Calculated properties

monoclinic Mg2ZrTe4 [P2/m, no. 10] | r²SCAN+rVV10 | calculated least direct gap 0.39 eV
orthorhombic AgTaF8 [Pbcn, no. 60] | HSE06 | calculated least direct gap 2.87 eV | calculated band gap with spin-orbit coupling 2.88 eV